Computed values

r²SCAN run on Ga4Si (P63/mmc) finished: net spin moment = 0.00 μB/atom
r²SCAN run on Li2 Nb1 O3 (#167) finished: net spin moment = 0.17 μB/atom
r2SCAN+rVV10 run on wurtzite MgO (#186) finished: net spin moment = 0.00 μB/atom
r²SCAN run on F6 Nb1 Zn1 (#4) finished: net spin moment = 0.00 μB/atom
r²SCAN run on N2 W1 (#187) finished: net spin moment = 0.00 μB/atom
r²SCAN run on Ag5 F12 H2 (#14) finished: net spin moment = 0.00 μB/atom
PBEsol run on lacunar spinel GaV₄S₈ (#216) finished: net spin moment = 0.00 μB/atom [experimental value: saturation moment per atom 0.062 μB]
r²SCAN run on In1 Nb1 Sn1 (#127) finished: net spin moment = 0.00 μB/atom
r2SCAN+rVV10 run on O4 S1 Si1 (#1) finished: net spin moment = 0.00 μB/atom
r2SCAN+U run on Mn3 O6 W1 (#206) (remark: the magnetic order is undecided) finished: net spin moment = 0.50 μB/atom
r²SCAN run on Ba2 La1 N1 O6 Tc2 (#139) finished: net spin moment = 0.00 μB/atom
r²SCAN run on Co2 Ge1 Ta1 (#139) finished: net spin moment = 0.00 μB/atom
r²SCAN run on B1 Mn1 Rh1 (#62) finished: net spin moment = 0.00 μB/atom
PBEsol run on Al9 Pd3 Sm1 (#155) (remark: 4f moments left out) finished: net spin moment = 0.00 μB/atom
r2SCAN+rVV10 run on Co2 Se3 Zr1 (#11) finished: net spin moment = 0.39 μB/atom
r2SCAN+U run on Co2 Fe1 O5 Zn2 (#5) finished: net spin moment = 0.20 μB/atom
r2SCAN+rVV10 run on As4 W1 Zn3 (#1) finished: net spin moment = 0.00 μB/atom
r2SCAN+rVV10 run on S1 Sc2 Te2 (#12) finished: net spin moment = 0.00 μB/atom
r2SCAN+D4 run on Au1 Bi2 Ir1 Y2 (#115) finished: net spin moment = 0.00 μB/atom
r²SCAN run on CaBi2ZrS6 (Fdd2) finished: net spin moment = 0.00 μB/atom
r²SCAN run on In3 Ni1 Pd8 (#69) (remark: the magnetic order is undecided) finished: net spin moment = 0.00 μB/atom
r²SCAN run on Al3 Co2 Fe1 (#123) finished: net spin moment = 0.00 μB/atom
r²SCAN run on Ag1 Cs3 O1 (#221) finished: net spin moment = 0.00 μB/atom
r2SCAN+rVV10 run on Bi1 Ir2 O7 (#41) (remark: the magnetic order is undecided) finished: net spin moment = 0.03 μB/atom
r²SCAN run on B2 Fe3 Ir5 (#127) finished: net spin moment = 1.26 μB/atom
LAK run on P2 Si1 Zn1 (#115) finished: net spin moment = 0.00 μB/atom
r2SCAN+rVV10 run on Bi1 W1 (#10) finished: net spin moment = 0.00 μB/atom
r²SCAN run on Be17 Fe2 (#166) finished: net spin moment = 0.00 μB/atom
r2SCAN+rVV10 run on Hg1 O3 Re1 (#11) (remark: the magnetic order is undecided) finished: net spin moment = 0.10 μB/atom
r2SCAN+U run on Co2 F7 Ga1 (#18) finished: net spin moment = 0.00 μB/atom
r²SCAN run on C3 Mo1 N2 Ti4 (#194) finished: net spin moment = 0.00 μB/atom
r²SCAN run on Al1 Ge1 Zr6 (#210) finished: net spin moment = 0.17 μB/atom